Simulation summary

Formula	Space group	System	Method	Remark	Result
clean tungsten (110) surface	-	reaction Hf(NMe2)4 → Hf(NMe2)3* + NMe2* (Hf(NMe2)4 = tetrakis(dimethylamido)hafnium) at a full inhibitor layer of 3-hexyne (bound by hexyne → C6H9* + ½ H2; 3.4 per nm²), less one molecule per cell,, 1.48 nm² cell, gas at 10 Pa	transition-state theory on rev-vdW-DF2//r2SCAN+rVV10	not checked against measurements; the product can fall back, so it assumes a further step that takes 1 s; with estimated vibrations	log10 of the net rate per site in s⁻¹ at 150 °C, ignoring competing reactions -18.9; log10 of the net rate per site in s⁻¹ at 250 °C, ignoring competing reactions -19.1; log10 of the net rate per site in s⁻¹ at 350 °C, ignoring competing reactions -19.2
gas-phase reaction Sn(OtBu)2 → Sn(OH)(OtBu) + Me2C=CH2	-	-	transition-state theory on PBE0-D3(BJ)	not checked against measurements	log10(k∞/s⁻¹) at 200 °C -12.5; log10(k∞/s⁻¹) at 300 °C -7.9; log10(k∞/s⁻¹) at 400 °C -4.7
Pd5ZnSe	P4/mmm	r2SCAN structure	PBEsol	-	Sharvin conductance per unit area through the (001) plane 0.292 ×10¹⁵ S/m²; Sharvin conductance per unit area through the (100) plane 0.209 ×10¹⁵ S/m²; Sharvin conductance per unit area through the (110) plane 0.209 ×10¹⁵ S/m²; Sharvin conductance per unit area through the (101) plane 0.233 ×10¹⁵ S/m²; Sharvin conductance per unit area through the (111) plane 0.220 ×10¹⁵ S/m²
atomic H adsorbed on Si-terminated tetragonal MoSi2(112) precovered with 14.5 F per nm²	-	1.24 nm² cell	rev-vdW-DF2	the surface itself rearranges; the layer has a lower arrangement that the search missed; may include a further rebuilding of the surface	closest H(ads)–Mo(surf) contact 1.75 Å; closest H(ads)–Si(surf) contact 1.83 Å
AlN	-	C substitutional on Al (CAl), charge -2, spin 1/2, about Cs symmetry, nucleus: N with 4 Al at 1.83 to 1.89 Å, 2.75 Å from the atom with the most spin	HSE06	this charge is never the stable one	integrated p spin density inside the atomic PAW sphere 0.013 electrons
beta-Si3N4	P63/m	O substitutional on N paired with a N-site vacancy (ON–VN), charge 0, on the N site with 3 Si at 1.73 Å and the N site with 3 Si at 1.73 to 1.74 Å	r2SCAN	such values missed their lab check; the frozen core may make Si's shifts 10 to 20% too large	Si 2p XPS binding energy shift from the pristine host (initial-state approximation, one atom 1.3 Å away from the defect center) -0.32 eV; Si 2p XPS binding energy shift from the pristine host (initial-state approximation, one atom 1.9 Å away from the defect center) -0.07 eV; average change in silicon 2p binding energy from its perfect-crystal value for 2 atoms 2.6 Å from the defect center (initial-state approximation) 0.26 eV; Si 2p XPS binding energy shift from the pristine host (initial-state approximation, one atom 3.3 Å away from the defect center) -0.70 eV
gaseous Si2H6	-	name: disilane	ωB97M-V without VV10//ωB97X-D3(BJ)	not checked against measurements	α_iso (static, electronic) 9.16 Å3
TiTaN2	I41/amd	Co on Ti's site, an ordered alloy	r2SCAN	-	QTAIM atomic charge q(Co) 0.91 e; local magnetic moment on Co 1.93 Bohr magnetons; relaxation volume ΔV_rel 0.6 Å3; d_min(Co-N) 2.17 Å
Si(111), with one H on each top Si atom	-	etch step (*Si)3Si• + SF4(g) → (*Si)3SiF + SF3(g) (the dangling bond taking F from SF4), 1.15 nm² cell	transition-state theory on HSE06-D3(BJ)//r2SCAN+rVV10 with a ωB97M-V cluster correction	r2SCAN+rVV10 missed its lab check on barriers; semilocal DFT tends to lower or remove radicals' barriers	log10 reaction rate (s⁻¹ per free site, from gas, 1 Torr, 25 °C) -2.0; log10 reaction rate (s⁻¹ per free site, from gas, 1 Torr, 250 °C) -0.4; log10 reaction rate (s⁻¹ per free site, from gas, 1 Torr, 600 °C) 0.7; log10 of the rate constant in s⁻¹ for reaction from the adsorbed state at 25 °C 5.4; log10 of the rate constant in s⁻¹ for reaction from the adsorbed state at 250 °C 8.7; log10 of the rate constant in s⁻¹ for reaction from the adsorbed state at 600 °C 10.5
cleavage of the Si–Ge bond by aqueous OH⁻ in the SiH(GeH3)2-GeH3 cluster model of SiGe	-	3 further explicit waters, etchant at 1 mol/L, associative path	PBE0-D3(BJ)/SMD//B3LYP-D4	this method missed its lab check; the change with temperature is unreliable; ωB97M-V's barriers for Ge and SiGe are far above those from measured etch rates	log10 of the reaction rate per bond in 1/s from the Eyring equation at 80 °C with 1 M etchant 2.2
isolated neutral Ge–Hg diatomic system	-	lowest electronic state found, spin-unrestricted	scalar-relativistic r2SCAN	spin-contaminated, so the true ground state's may differ	net unpaired electron count at an internuclear distance of 0.35 Å 2
HCHO(a) → HCO(a) + H(a) on TiN(100)-N/Ti	-	-	rev-vdW-DF2	-	C-H bond length in the transition state (breaking bond) 1.81 Å; rigid-slab imaginary frequency at the first-order saddle point, given as a positive number 724 cm-1; Bader charge on the adsorbate in the transition state (net) -1.05 e; zero-point energy correction to the forward activation energy -0.16 eV